formula & case & functional & remark & result \\
\hline
bare MgO (100) substrate & surface Mg atom (bonded to 5 O, and to N of the adsorbate; 0.1 Å above the adsorbate-free surface's top heavy atom; one of 2 alike) beside intact adsorbed N2H4, surface coverage 0.71 nm⁻² & PBEsol ΔSCF on r2SCAN+rVV10 geometries & its calibration, in a metal, may not carry over & Mg 2p3/2 binding energy (referenced to the vacuum level of the adsorbate-free surface, calibrated to one measured line) 53.62 eV \\
hydrogen-passivated Si(100)-2×1 surface with a single H on every dimer atom & Mg atom (in C5H5Mg; bonded to 5 C, and to Si of the surface) of the adsorbed product of the step Si-H* + MgCp2 → Si-Mg(C5H5)* + CpH, surface coverage 0.85 nm⁻² & HSE06 ΔSCF on r2SCAN+rVV10 geometries & its lab check passed, but had no case like this; its calibration, in a metal, may not carry over; the product may have lower forms & Mg 2p3/2 binding energy (referenced to the vacuum level of the adsorbate-free surface, calibrated to one measured line) 55.41 eV \\
bare AlN(10-10) & Mg atom (bonded to 4 C, and to 2 N and Al of the surface) of intact adsorbed MgCp2, coverage 1.08 per nm² & r2SCAN ΔSCF on r2SCAN+rVV10 geometries & its lab check passed, but had no case like this; partly dissociated, with a bond stretched by over 18%; its calibration, in a metal, may not carry over & Mg 2p3/2 binding energy (referenced to the vacuum level of the adsorbate-free surface, calibrated to one measured line) 55.87 eV \\
InGaZnO4 (amorphous, bare surface) & Mg atom (bonded to 2 C, and to 2 O of the surface) of intact adsorbed MgCp2, surface coverage 0.86 nm⁻² & PBEsol ΔSCF on r2SCAN+rVV10 geometries & its lab check passed, but had no case like this; one small patch, and a learned potential made the glass; partly dissociated, with a bond stretched by over 18%; its calibration, in a metal, may not carry over; at best metastable, as a reacted form is lower & Mg 2p3/2 binding energy (referenced to the vacuum level of the adsorbate-free surface, calibrated to one measured line) 55.95 eV \\
gaseous bis(ethylcyclopentadienyl)magnesium (Mg(EtCp)2) & Mg atom (bonded to 10 C), isolated molecule & HSE06 ΔSCF on r2SCAN+rVV10 geometries & its lab check passed, but lacked some of these elements; its calibration, in a metal, may not carry over & magnesium 2p3/2 ionisation energy referred to the vacuum level and calibrated against one measured line 56.36 eV \\
amorphous Si3N4 (NH2: 4.3 nm⁻², NH: 4.3 nm⁻²) & Mg atom (bonded to 6 C, and to 2 N of the surface) of intact adsorbed MgCp2, surface coverage 0.86 nm⁻² & r2SCAN ΔSCF on r2SCAN+rVV10 geometries & its lab check passed, but had no case like this; one small patch, and a learned potential made the glass; the surface is metastable, as it has a lower form; partly dissociated, with a bond stretched by over 18%; its calibration, in a metal, may not carry over & Mg 2p3/2 binding energy (referenced to the vacuum level of the adsorbate-free surface, calibrated to one measured line) 54.24 eV \\